* ordered Mg0.5Zn0.5O (C2/c): DFT (PBE) relative energy vs. C2/m ordering 0.008 meV per atom
* Pb2ScTaS6 (Pmna): DFT (LDA) (remark: doubtful: it includes the strain energy of another functional's geometry) relative energy vs. C2/m ordering 18.30 meV per atom